DFT results

triclinic PbVF₇ (space group P-1)
functional: r2SCAN+rVV10
electron density of states mass: 22 m_e
effective density of conduction states at 300 K: 2.6e+21 per cm³
distance to the next conduction band: 0.00 eV
hole mass: 5.2 m_e
hole density of states mass: 5.1 m_e
effective density of valence states at 300 K: 2.9e+20 per cm³

monoclinic Ca₂CoHfO₆ (space group P2₁/c)
functional: r2SCAN+U
electron density of states mass: 2.6 m_e
effective density of conduction states at 300 K: 1e+20 per cm³
distance to the next conduction band of its spin: 0.00 eV
hole mass: 8.6 m_e
hole density of states mass: 12 m_e
effective density of valence states at 300 K: 1e+21 per cm³

monoclinic PbOsCl₆ (space group C2/c)
functional: r2SCAN+rVV10
electron density of states mass: 10 m_e
effective density of conduction states at 300 K: 8e+20 per cm³
distance to the next conduction band of its spin: 0.00 eV
hole mass: 7.5 m_e
hole density of states mass: 5.9 m_e
effective density of valence states at 300 K: 3.6e+20 per cm³

orthorhombic RaLa₂H₈ (space group Immm)
functional: r2SCAN
electron density of states mass: 2.2 m_e
effective density of conduction states at 300 K: 8.3e+19 per cm³
distance to the next conduction band: 0.92 eV
hole mass: 0.72 m_e
hole density of states mass: 1.3 m_e
effective density of valence states at 300 K: 3.8e+19 per cm³

monoclinic C₄H₃N₃O₄ (space group P2₁/c)
functional: r2SCAN+rVV10
electron density of states mass: 9.0 m_e
effective density of conduction states at 300 K: 6.8e+20 per cm³
distance to the next conduction band: 0.00 eV
hole mass: 3.9 m_e
hole density of states mass: 4.6 m_e
effective density of valence states at 300 K: 2.5e+20 per cm³

trigonal Rb₃Br₂Cl (space group P-3m1)
functional: r2SCAN+rVV10
electron density of states mass: 0.39 m_e
effective density of conduction states at 300 K: 6.2e+18 per cm³
distance to the next conduction band: 1.35 eV
hole mass: 5.1 m_e
hole density of states mass: 6.7 m_e
effective density of valence states at 300 K: 4.3e+20 per cm³

barite-type lead(II) chromate
functional: r2SCAN
electron density of states mass: 1.3 m_e
effective density of conduction states at 300 K: 3.8e+19 per cm³
distance to the next conduction band: 0.14 eV
hole mass: 2.4 m_e
hole density of states mass: 6.8 m_e
effective density of valence states at 300 K: 4.5e+20 per cm³

monoclinic Cs₂LaBiS₄ (space group P2/m)
functional: r2SCAN+rVV10
electron density of states mass: 0.58 m_e
effective density of conduction states at 300 K: 1.1e+19 per cm³
distance to the next conduction band: 0.64 eV
hole mass: 0.77 m_e
hole density of states mass: 0.99 m_e
effective density of valence states at 300 K: 2.5e+19 per cm³

monoclinic Na₃AsF₆ (space group P2₁/c)
functional: r2SCAN
electron density of states mass: 2.8 m_e
effective density of conduction states at 300 K: 1.2e+20 per cm³
distance to the next conduction band: 0.00 eV
hole mass: 14 m_e
hole density of states mass: 22 m_e
effective density of valence states at 300 K: 2.5e+21 per cm³

rhombohedral RbTl₂LaCl₆ (space group R3)
functional: r2SCAN+rVV10
electron density of states mass: 23 m_e
effective density of conduction states at 300 K: 2.7e+21 per cm³
distance to the next conduction band: 0.07 eV
hole mass: 4.2 m_e
hole density of states mass: 4.2 m_e
effective density of valence states at 300 K: 2.1e+20 per cm³

rhombohedral bismuth trioxide (space group R-3c)
functional: r2SCAN
electron density of states mass: 4.5 m_e
effective density of conduction states at 300 K: 2.4e+20 per cm³
distance to the next conduction band: 0.06 eV
hole mass: 1.2 m_e
hole density of states mass: 1.5 m_e
effective density of valence states at 300 K: 4.6e+19 per cm³

tetragonal calcium selenogallate (space group I422)
functional: r2SCAN+rVV10
electron density of states mass: 0.33 m_e
effective density of conduction states at 300 K: 4.7e+18 per cm³
distance to the next conduction band: 1.81 eV
hole mass: 0.70 m_e
hole density of states mass: 2.0 m_e
effective density of valence states at 300 K: 7e+19 per cm³

monoclinic bismuth oxysulphide (space group C2/c)
functional: r2SCAN
electron density of states mass: 1.4 m_e
effective density of conduction states at 300 K: 4.1e+19 per cm³
distance to the next conduction band: 0.48 eV
hole mass: 1.2 m_e
hole density of states mass: 2.7 m_e
effective density of valence states at 300 K: 1.1e+20 per cm³

tetragonal Cs₂InI₅ (space group I4mm)
functional: r2SCAN+rVV10
electron density of states mass: 0.43 m_e
effective density of conduction states at 300 K: 7.2e+18 per cm³
distance to the next conduction band: 2.00 eV
hole mass: 1.8 m_e
hole density of states mass: 4.3 m_e
effective density of valence states at 300 K: 2.2e+20 per cm³

monoclinic Rb₃TbHo₂Se₆ (space group C2/m)
functional: r2SCAN+rVV10
electron density of states mass: 1.3 m_e
effective density of conduction states at 300 K: 3.7e+19 per cm³
distance to the next conduction band: 0.37 eV
hole mass: 0.72 m_e
hole density of states mass: 1.4 m_e
effective density of valence states at 300 K: 4.2e+19 per cm³

LaNiPuO6 (space group P-31c)
functional: r2SCAN+U
electron density of states mass: 20 m_e
effective density of conduction states at 300 K: 2.2e+21 per cm³
distance to the next conduction band of its spin: 0.02 eV
hole mass: 8.2 m_e
hole density of states mass: 13 m_e
effective density of valence states at 300 K: 1.2e+21 per cm³

tetragonal lead(II) telluride (space group I4/mmm)
functional: r2SCAN+rVV10
electron density of states mass: 2.0 m_e
effective density of conduction states at 300 K: 7.2e+19 per cm³
distance to the next conduction band: 1.30 eV
hole mass: 0.39 m_e
hole density of states mass: 0.64 m_e
effective density of valence states at 300 K: 1.3e+19 per cm³
observed: PbTe (halite, Fm-3m): hole mass 0.14 m_e (density-of-states)

Li3Fe3CrO8 (space group C2/m)
functional: r2SCAN+U
electron density of states mass: 4.3 m_e
effective density of conduction states at 300 K: 2.2e+20 per cm³
distance to the next conduction band of its spin: 1.21 eV
distance to the conduction bottom of the other spin: 1.22 eV
hole mass: 1.7 m_e
hole density of states mass: 2.3 m_e

CaPo (space group Fm-3m)
functional: r2SCAN+rVV10
electron density of states mass: 0.95 m_e
effective density of conduction states at 300 K: 2.3e+19 per cm³
distance to the next conduction band: 1.77 eV
hole mass: 0.54 m_e
hole density of states mass: 0.99 m_e
effective density of valence states at 300 K: 2.5e+19 per cm³

orthorhombic Rb₂CuPS₄ (space group Fddd)
functional: r2SCAN+rVV10
electron density of states mass: 2.3 m_e
effective density of conduction states at 300 K: 8.8e+19 per cm³
distance to the next conduction band: 0.18 eV
hole mass: 2.1 m_e
hole density of states mass: 3.2 m_e
effective density of valence states at 300 K: 1.4e+20 per cm³

monoclinic C₁₄H₁₂N₂O₆ (space group P2₁/c)
functional: r2SCAN+rVV10
electron density of states mass: 12 m_e
effective density of conduction states at 300 K: 1e+21 per cm³
distance to the next conduction band: 0.00 eV
hole mass: 5.6 m_e
hole density of states mass: 7.3 m_e
effective density of valence states at 300 K: 5e+20 per cm³

triclinic CsAuI₆ (space group P-1)
functional: r2SCAN+rVV10
electron density of states mass: 2.4 m_e
effective density of conduction states at 300 K: 9.2e+19 per cm³
distance to the next conduction band: 0.79 eV
hole mass: 1.5 m_e
hole density of states mass: 1.8 m_e
effective density of valence states at 300 K: 6.2e+19 per cm³

Rb2BO3 (space group P63/mmc)
functional: r2SCAN
electron density of states mass: 7.4 m_e
effective density of conduction states at 300 K: 5e+20 per cm³
distance to the next conduction band of its spin: 0.00 eV
hole mass: 9.0 m_e
hole density of states mass: 11 m_e
effective density of valence states at 300 K: 9.6e+20 per cm³

GaSbO3 (space group Cc)
functional: r2SCAN
electron density of states mass: 0.64 m_e
effective density of conduction states at 300 K: 1.3e+19 per cm³
distance to the next conduction band: 2.36 eV
hole mass: 3.0 m_e
hole density of states mass: 4.8 m_e
effective density of valence states at 300 K: 2.6e+20 per cm³